Sc₃Ga₄O₁₀ in R3̄m | r2SCAN | formation energy per atom: -2.74 eV/atom
Ba2FeSbO6 in Fm-3m, (311) surface | r²SCAN+U | surface energy γ: 1.20 J m⁻²
Ba₂ZnAs₂ in Ibam, temperature: 300 | Boltzmann equation in r²SCAN | average lattice thermal conductivity at 300 K from the Boltzmann transport equation with r2SCAN: 1.39 W/m·K | lowest directional κL at 300 K (r2SCAN, phonon BTE): 1.11 W/m·K | max/min LTC anisotropy at 300 K (DFT-r2SCAN + BTE): 1.54 | average frequency-normalised phonon broadening at 300 K at the r2SCAN level: 2.7 % | off-diagonal share of κ_lat at 300 K with the r2SCAN meta-GGA: 9.00 %
ReRuOsB₆ in P3̄m1 | r²SCAN, with independent particles | Im(ñ) of the film at 248 nm: 2.30 | refractive index n of the film at 248 nm: 2.88
Li3Sn3Ge2 in P63/mcm | r2SCAN | spectral width of the hyperbolic region: 0.00 eV | CIELAB chroma C*ab: 0.0 | L*: 93 | a* value: 0.00 | CIELAB yellow-blue coordinate b*: 0.0 | lowest principal plasma energy: 5.11 eV
Ag5Ni2V3O12 in C2 | r²SCAN+U | calculated density: 5.43 g/cc
Zn₂Ga₂O₅(150) surface in Imm2 | r2SCAN | surface energy γ: 0.88 J m⁻²
ThHfO₄ in P2₁/c | HSE06 | net magnetic moment μ: 0.00 Bohr magnetons per atom
(NO₂)NbF₆ in Cmmm | the Bethe-Salpeter equation for an X-ray absorption spectrum (on r²SCAN's bands) | σ_abs at the first O K-edge XAS peak (BSE): 7.66 Mb
BiCdO₃ in R3, wavelength: 430, thickness: 400, diameter: 20, bias: 0.8, gap: HSE06, bands: semilocal | a photodiode's simulation (drift-diffusion, with HSE06's gap and AMSET on r²SCAN's bands) | PD bandwidth: 3.05 GHz | quantum efficiency η at λ = 430 nm: 47 % | product of 3 dB bandwidth and QE: 1.43 GHz | saturation current density J_sat: 1829.0 A/cm²
NASICON-type sodium zirconium phosphate | HSE06 | theoretical energy gap: 6.21 eV
AlHfTe₃ in R3̄ | HSE06+D3 | highest zone-centre vibrational wavenumber from HSE06, excluding the LO shift: 440 cm⁻¹ | fraction of the total IR intensity in the strongest line (HSE06): 46 % | IR intensity of the strongest mode (HSE06): 760 km/mol per formula unit | total IR intensity per unit volume (HSE06): 11.46 km/mol per Å³
Sc8O7N in Fm-3m | r2SCAN | r2SCAN logarithmically averaged phonon energy ħω_log: 32.0 meV | intrinsic London penetration depth: 51 nm | r2SCAN superconducting coherence length in the clean limit: 129 nm | Fermi-surface variation of the superconducting energy gap Δ calculated with r2SCAN: 54 % | λep⟨(ħω)²⟩ with the r²SCAN functional: 717 meV²
Ca₂W₃O₈ in Cm | perturbation theory (r²SCAN+U) | high-frequency dielectric constant used as input to AMSET: 5.6
HfNb3C3N in P4/mmm | r2SCAN | bulk modulus K: 282 GPa
Ti₃MoC₄ in R3̄m | r2SCAN | formation energy per atom: -0.81 eV/atom